Calculated properties

HSE06 gives Tl2Pb2Cu2GeSiO8 (P21) (temperature: 300) a lattice thermal conductivity along the most conductive direction at room temperature from the Boltzmann transport equation with HSE06 of 0.65 W/m·K, an average lattice thermal conductivity without isotope scattering at room temperature from the Boltzmann transport equation using HSE06 of 0.44 W/m·K, a 4ph share of the total scattering rate of heat-carrying phonons at room temperature (HSE06 phonon BTE) of 30.3 %, a MFP below which phonons contribute 50% of κ_lat at room temperature (HSE06, BTE) of 11.8 nm, an aa component of the lattice thermal conductivity tensor at room temperature (phonon Boltzmann equation, DFT-HSE06) of 0.50 W/m·K and a phononic thermal conductivity κph parallel to the crystallographic b axis at room temperature from the BTE at the HSE06 level of 0.43 W/m·K.